- orthorhombic Bi2O2(SeO4) (space group Ccce): r2SCAN average atomic basin volume of bismuth from Bader analysis 17.6 Å^3, average atomic basin volume of selenium from Bader analysis 7.6 Å^3, average atomic basin volume of oxygen from Bader analysis 13.7 Å^3
- monoclinic K2US3 (space group C2/m): r2SCAN+rVV10 Pugh's ratio B/G 1.72, speed of longitudinal sound waves 4.09 km s⁻¹, transverse speed of sound 2.34 km s⁻¹, mean sound speed 2.60 km s⁻¹, θ_D 257 K, minimum lattice thermal conductivity 0.54 W/mK
- tetragonal NbNi9Cu2 (space group P4/mmm): r2SCAN E_form -0.05 eV per atom
- rhombohedral Sc8CAs3S3 (space group R-3m): r2SCAN ratio of absorption cross-section to particle volume for a small sphere suspended in water at wavelengths of 400 to 700 nm 12 μm²/μm³, ratio of absorption cross-section to particle volume for a small sphere suspended in water at wavelengths of 700 to 1350 nm 14 μm²/μm³